DFT results

compound & space group & case & theory & result \\
\hline
NiTiGeSi & Pmn2$_1$, #31 & - & DFT (LDA) & mean density of states in a window of roughly ±0.2 eV centred on E$_F$ 0.322 states/eV per atom \\
InAl6Sb7 & R3 & on the lattice of InGa6Sb7 & DFT-HSE06 & theoretical band gap 1.7 eV \\
Hg$_3$Mg$_4$Se$_3$Te$_4$ & R3m, #160 & - & PET-OMAD-S (machine-learned potential) & average volume per atom 31 A^3/atom \\
NiTmGe & P6$_3$/mmc, #194 & on the lattice of TmAuGe & DFT-HSE06 & theoretical band gap 0.0 eV \\
TaSi6C3Ge4 & R3m & - & DFT-PBEsol & formation energy from the elements 0.3 eV/atom \\
PbCdSnTe3 & Imm2 & - & DFT-PBEsol & mean density of states in a window of roughly ±0.2 eV centred on E$_F$ 0.192 states/eV per atom \\
IrBa$_4$S$_6$ & R-3c, #167 & - & DFT-HSE06 & theoretical band gap 0.0 eV \\
PbCu$_2$SeS$_2$ & Cc, #9 & - & AM05 & theoretical band gap 0.0 eV \\